First-principles data

With HSE06, we obtain for Gd2HgS4 (gadolinium mercury sulfide) (space group I-42d) a computed bandgap of 1.99 eV.

Calculations on the (001) surface plane of Ba9In4 intermetallic (space group I4/m) with r2SCAN yield an E_surf of 0.43 J m-2.